DFT results

With r2SCAN molecular dynamics, we obtain for one impact of a neutral 15 eV He atom on clean (100)-oriented tungsten surface (incident along the normal, on a line that passes 1.81 Å from W at the top and 1.89 Å from W at the top, slab at 0 K) (remark: one trajectory, not a mean) a maximum penetration depth of He below the topmost surface atom (negative if above it) of 6.79 angstrom, a closest approach d_min of the incident particle to any W atom of 1.25 angstrom and a maximum recoil energy E_r,max of W slab atoms of 1.34 eV.